compound  system  method  d(H–O) for the bond formed by the reaction [Å]  bond order (Mayer) of the H–O bond formed on going from reactants to products
the product complex of the gas-phase silylation Ru(acac)2(CO)2 + SiH2Cl2 → Ru(SiHCl2)(acac)(CO)2 + Hacac  singlet; Hacac: acetylacetone (enol), acac: acetylacetonate  ωB97X-D3(BJ)  1.00  0.87
product complex of the gas-phase protolysis Rh(hfac)(CO)2 + HCl → RhCl(CO)2 + Hhfac  singlet; Hhfac: hexafluoroacetylacetone (enol), hfac: hexafluoroacetylacetonate  ωB97X-D3(BJ)  1.00  0.86